Crystal	Symmetry	Case	Method	Remark	Result
Ta	Im-3m	substitutional Zn on the Ta site at the 1/2⟨111⟩ edge dislocation, Burgers vector 1/2⟨111⟩, line along ⟨112⟩, glide plane (110), one defect per 8.0 Å of line	DFT-PBEsol	-	distance from Zn to its nearest atom (at the core) 2.57 Å; Löwdin charge of Zn (at the core) 1.14 e; distance of its best site from the core's centre 0.8 Å; excess Voronoi volume of its best site in the clean core -2.7 %
reaction Ru(dmbd)(CO)3(g) + 17/3 O3(g) → Ru(s) + 6 CO2(g) + 3 CO(g) + 5 H2O(g)	-	dmbd: 2,3-dimethylbutadiene	CCSD(T) with measured sublimation enthalpies	-	reaction enthalpy at 298 K -44.30 eV
interstitial hydrogen in amorphous SnO2	-	156-atom sample no. 5, Fermi level at the conduction band minimum, against ½H2	HSE06 (relaxed in HSE06)	a learned potential made the glass; the activation energy is too high, to judge by measurements on In-Ga-Zn oxides	lowest formation energy plus long-range migration barrier (charge +1) -0.50 eV
polar Pca2_1 Hf0.5Zr0.5O2(111) slab between the (0001) faces of two ruthenium electrodes shorted together	-	6 cation planes thick, ordered alloy, hcp Ru strained to fit the film, abrupt single-domain model, polarization counted from cubic fluorite, with Zr in place of all the outermost cations at its top interface, polarized away from the top interface	r²SCAN+rVV10	not checked against measurements	shift of the top interface's electron barrier from the stoichiometric interface's 0.01 eV
Ta5N6	P63/mcm	migration of the Ti interstitial	RPBE on r²SCAN geometries	not checked against measurements; a lower path may be missing; may be a little too low, as the path may rely on the cell's periodic images	migration barrier (within the (001) plane) 3.98 eV; upper bound on the migration barrier (in all three dimensions) 6.93 eV; solution energy at the highest saddle (against bulk Ti) 4.02 eV
a 4-atom Cu cluster on bare cubic TaN(100), distorted	-	lowest form found, unreacted with the surface	RPBE	the same calculation in r2SCAN+rVV10 missed its lab check; a soft, vacancy-free slab, unlike the real crystal	binding energy per atom against isolated adatoms (positive if bound) 0.46 eV
amorphous ternary oxide containing gallium and zinc in a mole ratio of 1 to 2	-	Zn atom (bonded to 4 O at 1.87 to 2.03 Å), defect-free, quenched sample 3	HSE06 on r²SCAN geometries	such values missed their lab check; a learned potential made the glass; the sign means little, as η is near 1	quadrupole coupling C_Q of ⁶⁷Zn -16.6 MHz
vacancy-mediated diffusion of substitutional Nb paired with a vacancy on the Ni sublattice along the Σ3 (111)[1-10] symmetric tilt boundary of CsCl-type NiAl	-	-	DFT-r2SCAN	not checked against measurements; the defect's lowest form includes an antisite, and might come apart	segregation energy from the same defect in bulk NiAl (negative if bound) -1.47 eV
beryllium and hafnium co-doped AlN, rocksalt phase, at 8.33% and 8.33% of the cation sites, respectively	-	stress-free, one quasi-random Al40Be4Hf4N48 cell	r²SCAN+rVV10	-	volume per cation site 17.10 Å³
rutile TiO2 with 2 Zn for Ti and 4 Ta for Ti in 12 formula units	-	lowest arrangement found, stress-free, space group Cmmm, the ideal rutile cell's axes a ≤ b, single domain at 0 K and fixed strain	DFT (LDA)	the same calculation in r2SCAN+rVV10 missed its lab check; undoped rutile TiO2 comes out much too soft	permittivity between fields of ±1 MV/cm (along b) 101; polarization induced by 1 MV/cm (along b) 8.85 μC/cm²; energy density stored at 1 MV/cm (along b) 4.24 J/cm³
amorphous oxide with a metal composition of In:Ga:Zn = 1:3:6	-	O atom (bonded to 2 In and 2 Zn at 2.03 to 2.20 Å), defect-free, quenched sample 5	HSE06 on r²SCAN geometries	such values missed their lab check; a learned potential made the glass	quadrupole coupling C_Q of ¹⁷O -3.36 MHz
bare WC(0001), ending in W	-	ordered monolayer of the phosphonic acid C4H11O3P (R-PO(OH)2 → RPO3H* + ½ H2, R = butyl), 3.9 molecules per nm², 2 per cell	optB88-vdW on rev-vdW-DF2 geometries	not checked against measurements	reaction energy per molecule (from the uncoated surface and the gas, negative if favourable) -3.22 eV
Co	Fm-3m	isolated 2.94 nm thick (100) slab, 17 atomic layers	r²SCAN on rescaled PBEsol geometries	this method missed its lab check on elements' work functions	work function 4.35 eV
bare Ir(111)	-	band of the symmetric C-H stretch of CH3 bonded to C (one mode per cell) at the reacting site after the step Ru(EtCp)2 → C14H17Ru* + H* (Ru(EtCp)2 dissociates at a C-H bond of an ethyl's CH3), 1.0 nm² cell	DFT-PBEsol	such values missed their lab check in r2SCAN+rVV10; the product may have lower forms	harmonic wavenumber 2932 cm-1
GaN(10-10) with NH2 singly capping each uppermost Ga and H singly capping each uppermost N, at an adsorbed HCl loading of 8.1 per nm²	-	removal of one surface atom as GaCl3(g), 0.99 nm² cell	r²SCAN+rVV10	not checked against measurements; an upper bound	removal energy (at the easiest site found, with any ligands taken from the surface) 3.94 eV
O diffusion along the coincidence interface of Ru(0001) with Ta-terminated WC-type TaN(0001)	-	matched at 16:13 surface cells, rotated by 13.9°, TaN strained by 2.2% and 2.2%	RPBE	the same calculation in r2SCAN missed its lab check; an idealized interface	energy of the substitutional O above the most stable state of O there 1.64 eV; energy of the interstitial O above the most stable state of O there 0.00 eV
amorphous ternary oxide containing indium and gallium in a mole ratio of 1 to 5	-	O atom (bonded to 1 In and 2 Ga; 2.40 Å from the defect) at an O vacancy (charge 0; the missing O was bonded to 3 Ga; nearest metals Ga at 1.5 Å, Ga at 1.5 Å, Ga at 3.4 Å, Ga at 3.7 Å and Ga at 3.7 Å)	HSE06 on r²SCAN geometries	such values missed their lab check; a learned potential made the glass; includes a lasting rearrangement of the glass	quadrupole coupling C_Q of ¹⁷O 4.16 MHz
amorphous oxide with a metal composition of In:Ga:Zn = 1:3:2	-	O atom (bonded to 1 In, 1 Ga and 1 Zn; 2.79 Å from the defect) at an O vacancy with one H 3.9 Å away (charge -1; as H on metal; the missing O was bonded to 2 Ga and 1 Zn; the metals nearest to the vacant site are Zn at 1.2 Å, Ga at 1.8 Å, Ga at 2.2 Å, Zn at 3.1 Å and Zn at 3.6 Å)	LAK on r²SCAN geometries	such values missed their lab check; a learned potential made the glass; metals trap two of the electrons, and in HSE06 such forms are almost never as stable as charge +1; includes a lasting rearrangement of the glass	quadrupole coupling C_Q of ¹⁷O 4.14 MHz
the reaction SiH4* + Cl* → SiH3* + HCl* on Ni/Si-terminated NiSi(111) precovered with 6.9 Cl per nm²	-	1.16 nm² cell	harmonic transition-state theory on r²SCAN+rVV10//rev-vdW-DF2	the same calculation in rev-vdW-DF2 missed its lab check on clean surfaces' barriers; the layer rearranges into a higher form than its reference, and a lower one may exist; the surface itself rearranges; DFT didn't follow the whole path	log10 of the forward rate constant in s⁻¹ (200 °C, per site at unit coverages) -2.7; log10 of the forward rate constant in s⁻¹ (300 °C, per site at unit coverages) -0.2; log10 of the forward rate constant in s⁻¹ (400 °C, per site at unit coverages) 1.7
4H-SiC	P63mc	Mg replacing Si complexed with N replacing C, in its lowest form at each charge	DFT-r2SCAN	not checked against measurements	relaxation volume (charge -1, Fermi level at the valence band top) 4.3 Å³; relaxation volume (charge -1, Fermi level at the conduction band bottom) 4.0 Å³; slope of the formation energy with tensile biaxial strain in the (001) plane (charge -1, Fermi level at the valence band top) -104 meV/%; slope of the formation energy with tensile strain under uniaxial stress along [100] (charge -1, Fermi level at the valence band top, minimum over orientations) -47 meV/%; slope of the formation energy with tensile strain under uniaxial stress along [100] (charge -1, Fermi level at the valence band top, maximum over orientations) -31 meV/%
clean Rh(111)	-	surface Rh atom (bonded to 9 Rh, and to Mo of the adsorbate; 0.1 Å above the adsorbate-free surface's top heavy atom) beside reacted MoOCl4 (split into Cl2MoO (on Rh) and 2 × Cl (on Rh)), coverage 1.01 per nm²	r²SCAN+rVV10	other products may be lower	shortest bond length Rh-Rh 2.66 Å; longest bond length Rh-Rh 2.78 Å; bond length Rh-Mo (to the adsorbate) 2.31 Å
beta-Si3N4	-	Al replacing Si complexed with C replacing Si, net spin 1 μB at charge 0 and 0 μB at charge -1, in a metastable form at charge -1	DD-r²SCAN	-	mass-weighted displacement ΔQ between the charge states (0/-1) 1.21 amu^½ Å; largest displacement of an atom between the charge states (0/-1) 0.14 Å
amorphous Ga-Zn oxide (Ga:Zn = 2:1)	-	Ga atom (bonded to 4 O; 3.04 Å from the defect) at interstitial H (charge -1; as H on metal; nearest metals Ga at 1.6 Å, Zn at 1.9 Å, Ga at 3.0 Å, Ga at 3.3 Å and Ga at 3.6 Å)	LAK on r²SCAN geometries	such values missed their lab check; a learned potential made the glass; usually not the lowest form at this charge; includes a lasting rearrangement of the glass	quadrupole coupling C_Q of ⁷¹Ga -12.6 MHz
surface reaction CH3NCHCCH2* → CH2CCHNCH2* + H* over θ-CuAl2(101) (Al/Cu termination)	-	-	harmonic transition-state theory on optB88-vdW//rev-vdW-DF2	the same calculation in rev-vdW-DF2 missed its lab check on barriers	log10 of the forward rate constant in s⁻¹ (200 °C) -0.6; log10 of the forward rate constant in s⁻¹ (300 °C) 1.7; log10 of the forward rate constant in s⁻¹ (400 °C) 3.3; log10 of the backward rate constant in s⁻¹ (300 °C, per site at unit coverages) 7.5